DFT results

PBEsol on HSE06 geometries gives cobalt substituting for hafnium in ordered Hf$_{0.5}$Zr$_{0.5}$O$_2$ (space group Pc, #7) (polar orthorhombic phase, Hf and Zr in alternate (001) planes, charge -2, spin 3/2, about C1 symmetry, nucleus: Zr with 7 O at 1.98 to 2.29 Å, 3.6 Å from the atom with the most spin) a local spin population from Voronoi analysis of 0.007 electrons.
RPBE//rev-vdW-DF2 gives the reaction Si$_3$H$_8$* → SiH$_3$SiH$_2$* + SiH$_3$* on Si-terminated C54-TiSi$_2$(111) precovered with 5.9 I per nm² (A = 1.36 nm²) (remark: the layer has a lower arrangement that the search missed; the layer rearranges into a higher form than its reference, and a lower one may exist; it binds differently on the clean surface) a transition-state destabilisation relative to the clean surface, both energies referenced to the gas (positive = less stable) of 1.70 eV.
r2SCAN predicts that magnesium substituting for silicon neighboring a silicon-on-carbon antisite in 4H-SiC (on the quasi-cubic site of C and the quasi-cubic site of Si, net spin 1 μB at charge +3 and 2 μB at charge +2) (remark: it has rearranged away from the named sites; one charge is never the lowest (negative U); such values missed their lab check) has a Franck–Condon relaxation energy in charge state +3 after a vertical transition from charge state +2 of 0.45 eV and a Franck–Condon relaxation energy in charge state +2 after a vertical transition from charge state +3 of 0.65 eV.
optB88-vdW//rev-vdW-DF2 predicts that Al(CH$_3$)$_2$F on the (111) surface of platinum (remark: the same calculation in rev-vdW-DF2 missed its lab check on binding energies; a bond is so stretched that an adsorbate may be little more than its pieces) has a harmonic free energy of adsorption at 10 Pa and 200 °C of -0.86 eV, a harmonic free energy of adsorption at 10 Pa and 300 °C of -0.57 eV and a harmonic free energy of adsorption at 10 Pa and 400 °C of -0.29 eV.
PBEsol ΔSCF on HSE06 geometries predicts that a Si atom (bonded to 1 H at 1.47 Å, 2 O at 1.63 to 1.64 Å and 1 N at 1.72 Å; bonded to the added H; 1.8 Å into the amorphous SiO2 from the interface at the Si face (0001) of 4H-SiC) at an O vacancy with added H (charge -1; 1.6 Å into the amorphous SiO2 from the interface at the Si face (0001) of 4H-SiC) in a stack of nitrided SiO$_2$ on the (0001) and (000-1) faces of 4H-SiC (remark: atoms' shifts narrowly missed their lab check; one small model of the interface; a lower structure may be missing; the frozen core made Si's shifts 12% too large in test molecules; includes this model's interface dipole) has a Si 2p XPS chemical shift from the mean binding energy in the defect-free 4H-SiC interior of 0.70 eV, an initial-state part of ΔE$_B$(Si 2p) w.r.t. the mean E$_B$ of interior sites in 4H-SiC with the defect absent of -0.25 eV and a final-state contribution to the Si 2p core-level shift relative to the mean line inside defect-free 4H-SiC of 0.95 eV.
r2SCAN+rVV10 predicts that the reaction In* + 3 F* + NMe3(g) → In vacancy + InF3(NMe3)(g) at a top In atom (originally bonded to 3 O and 3 F) on F-covered bixbyite In$_2$O$_3$(111) with 3.4 F atoms per nm² (cell area 1.78 nm²) (remark: not checked against measurements) has an energy change of the overall reaction per etched atom of 4.84 eV.
PBEsol predicts that the orthorhombic antipolar polymorph of ZrO$_2$ with Pbca symmetry (in-plane lattice fixed to the polar phase's (101) plane at +2% biaxial strain, most stable orientation of this phase) (remark: not checked against measurements) has a shortest cell edge in the pseudocubic setting of 5.052 Å, a b$_{pc}$ (a$_{pc}$ ≤ b$_{pc}$ ≤ c$_{pc}$) of 5.152 Å and a longest edge of the pseudocubic cell of 5.278 Å.
PBEsol ΔSCF on r2SCAN+rVV10 geometries predicts that a Cl atom (bonded to 3 Ta of the surface; one of 2 alike) of reacted Cl2 (split into 2 × Cl (on Ta)) on clean Ta(110) surface (surface coverage 0.81 nm⁻²) (remark: not checked against measurements; other products may be lower) has a Cl 2p3/2 XPS BE shift (ref. Cl bonded to Cl in Cl$_2$ gas, adsorbate-free surface WF added) of -3.27 eV.
r2SCAN+rVV10 gives an Sr_Hf–V_O pair at the 180° domain wall lying in the (100) plane of the polar o-phase (Pca2₁) of Hf$_{0.5}$Zr$_{0.5}$O$_2$ (tetragonal pattern reversed across the wall, polar layers in register, cations ordered plane by plane alternating along c, charge 0, defect at (0, 0, 0) and (0.25, -0.25, 0.25) of the non-polar parent's unit cell, O on a 3-fold site, 51 Å² of wall per defect, wall moves with O crossing the cation plane) (remark: not checked against measurements) a total barrier to moving the same area of domain wall with no defect present of 0.112 eV.
HSE06 gives sodium substituting for indium in ZnInGaO$_4$ (space group R3m, #160) (ordered host, defect in charge state 0) a smallest eigenvalue of the on-site force-constant matrix of Na of 3.0 eV/Å², a Na self-force constant in the principal direction of intermediate stiffness of 7.9 eV/Å² and a maximum principal value of the onsite force-constant tensor Φ$_{ii}$ of the sodium atom of 8.6 eV/Å².
r2SCAN predicts that an O atom (bonded to 2 Ga and 2 Zn; 2.95 Å from the defect) at an O vacancy (charge 0; the missing O was bonded to 3 Ga; nearest metals Ga at 1.4 Å, Ga at 1.6 Å, Ga at 2.0 Å, Ga at 2.8 Å and Zn at 3.1 Å) in a-Ga-Zn-O (cation ratio Ga:Zn = 5:1) (remark: not checked against measurements; a learned potential made the glass; with the core hole its sign may differ) has an O 1s binding energy shift in the initial-state approximation, relative to the O mean in the pristine film of -0.12 eV and an initial-state O 1s core-level shift (CLS) from the same atom's binding energy in the pristine structure of -0.23 eV.
LAK on r2SCAN geometries predicts that an O atom (bonded to 3 In and 1 Zn; 3.09 Å from the defect) at an O vacancy holding two H (charge 0; as two H on metals; the missing O was bonded to 2 In and 2 Zn; nearest metals In at 2.2 Å, In at 2.2 Å, Zn at 2.4 Å, Zn at 3.1 Å and Zn at 3.1 Å) in amorphous In-Ga-Zn oxide (In:Ga:Zn = 2:1:3) (remark: such values missed their lab check; a learned potential made the glass) has a ¹⁷O C_Q of 4.00 MHz.